crystal  space group  theory  magnetic moment [μ_B/atom]
TlAg2RhF6  R3  r2SCAN  0.0
Y6Th9P16  R-3m  r2SCAN  0.0
double perovskite Ca2ScNbO6  -  r2SCAN  0.0
LiMg2Au  F-43m  r2SCAN  0.0